Simulation summary

crystal  space group  system  functional  remark  result
α-cristobalite SiO2(101) with 4.9 single silanols per nm²  -  reaction O-SbBr2* + H2O → O-SbBr(OH)* + HBr (co-reactant's ligand exchange; following O-H* + SbBr3 → O-SbBr2* + HBr; the grafted Sb is bonded to one O of the surface), 1.63 nm² cell  rev-vdW-DF2//r2SCAN+rVV10  not checked against measurements  binding energy before reaction (negative if bound) -0.67 eV; reaction energy from separated reactants to separated products 0.53 eV; E(adsorbed products) − E(separated reactants), before desorption 0.20 eV; energy of desorption of the gaseous product 0.34 eV
diffusion of the interstitial F along the Σ7 (321)[-111] symmetric tilt grain boundary in CsCl-type RuAl  -  -  r²SCAN  not checked against measurements; some host atoms leave their sites in the lowest form  migration activation energy Ea,m parallel to [-111] 0.72 eV; migration activation energy Ea,m parallel to [1-45] 2.08 eV; lowest activation energy for migration along the boundary minus that in the bulk 0.60 eV; migration barrier in the easiest direction minus the bulk's, plus the segregation energy -1.56 eV
fluorinated monoclinic HfO2(-111) surface with 18.3 F atoms per nm²  -  one impact of a neutral 75 eV Ar atom, 0° incidence (along the normal), aimed 0.1 Å from the top Hf atom, passing an F 1.8 Å above the top at 0.54 Å and an Hf at the top at 0.10 Å, slab temperature 0 K, at the time the force on the projectile peaks  RPBE on r2SCAN geometries  not checked against measurements; one trajectory, not a mean  potential energy referenced to the undisturbed surface and a distant projectile 22.68 eV
reaction TiI4(g) + 4 SiH3Cl(g) → TiSi2(s) + 2 SiCl2(g) + 6 H2(g) + 2 I2(g)  -  -  rev-vdW-DF2  this method missed its lab check, putting depositions too far uphill  reaction energy from total electronic energies 5.07 eV; Gibbs free energy of reaction at 200 °C and 1 bar partial pressure of each gas 2.06 eV; Gibbs free energy of reaction at 300 °C and 1 bar partial pressure of each gas 1.50 eV; Gibbs free energy of reaction at 400 °C and 1 bar partial pressure of each gas 0.94 eV
a single In adatom at an A step (with a square microfacet) of Ag(111)  -  -  transition-state theory on RPBE with r2SCAN+rVV10's prefactor  the same calculation in r2SCAN+rVV10 missed its lab check on barriers  ledge-diffusion hop rate per path along the step bottom at 25 °C 6.5e+09 s⁻¹; ledge-diffusion hop rate per path along the step bottom at 100 °C 2e+10 s⁻¹; ledge-diffusion hop rate per path along the step bottom at 250 °C 7.6e+10 s⁻¹
CW2  P-31m, No. 162  vacancy-mediated migration of Nb, W sublattice, paired with V_W, rich limits at the elemental references or the onset of spontaneous vacancy formation, other compounds not considered  r²SCAN  this method missed its lab check; diffusion in real samples may be far faster  diffusion activation energy at the equilibrium vacancy concentration under W-rich conditions 4.44 eV; diffusion activation energy at the equilibrium vacancy concentration under C-rich conditions 4.40 eV
zinc blende CdTe  F-43m, No. 216  Cl–Ag defect pair (Cl_Te–Ag_Cd), charge 0, atom: Cl with 3 Cd at 2.75 to 2.76 Å, part of the defect  PBEsol ΔSCF on r2SCAN geometries  such values missed their lab check, which had only other elements  Cl 2p BE shift referenced to the chlorine-on-tellurium defect with charge +1 -0.25 eV
aqueous Si–O scission in a Si(OSiH3)3-OH cluster used to model SiO2 (H2O as the attacking species, ethylenediamine as the promoter)  -  with 3 extra explicit water molecules and 1 M etchant, via an associative route  B3LYP-D4/C-PCM  this method missed its lab check  rise in G at 25 °C evaluated between the same two points as the ωB97M-V barrier 65.0 kJ mol⁻¹
the gas-phase dissociative electron attachment e⁻ + BBr3(NHMe2) → BBr2(NHMe2)⁻ + Br  -  -  B2GP-PLYP-D3(BJ)//ωB97X-D3(BJ)  not checked against measurements  0 K thermochemical limit for the reaction 3.81 eV
Rh(CH2CHCHCH) adsorbate on Rh(100)  -  -  rev-vdW-DF2  -  Bader charge on the adsorbate (net) -0.21 e; work function shift on adsorption at 1 adsorbate per 1.16 nm² -0.71 eV; largest harmonic frequency of the adsorbed species 3079 cm^-1
the aqueous cleavage of the Si-N bond of SiF3-N(SiH3)2 (a cluster model of silicon nitride) by acetic acid  -  3 further explicit waters, etchant at 1 mol/L, an alternative to the lowest path found, associative path  LC-ωPBE-D3(BJ)/SMD//B3LYP-D4  this method missed its lab check; rough, as a constrained structure stands in for a saddle; ωB97M-V's Si-N barriers are far below those from measured etch rates  overall free-energy barrier ΔG‡ (25 °C, largest climb from the reactants or any earlier minimum) 40.4 kJ mol⁻¹
Pca2₁ ZrO2 with Y on 6.25% and W on 3.12% of the cation sites  -  unstressed, one Zr29Y2WO64 special quasi-random structure, single-domain, long axis labelled 1, positive 3 along the polarization relative to the fluorite parent phase  r2SCAN+rVV10  not checked against measurements  piezoelectric coefficient d33 -2.9 pm/V; piezoelectric coefficient d31 -3.3 pm/V; piezoelectric coefficient d32 -3.1 pm/V; piezoelectric coefficient d15 -3.1 pm/V; piezoelectric coefficient d24 8.7 pm/V; effective thin-film piezoelectric constant d33,f, clamped in plane, along c -4.85 pm/V